crystal & space group & theory & remark & ΔE$_{mix}$ vs. I4/mcm InGaSe$_2$ and I4/mcm InGaS$_2$ [meV/atom] \\
\hline
In$_2$Ga$_2$Se$_3$S & Fmm2 & DFT (LDA) & doubtful: it includes the strain energy of another functional's geometry & 2.720 \\
In$_2$Ga$_2$SeS$_3$ & Fmm2 & hybrid DFT (HSE06) & doubtful: it includes the strain energy of another functional's geometry & 2.190 \\
InGaSeS & Ima2 & DFT-PBEsol & doubtful: the cell and its end members may not have kept one structure & 3.472 \\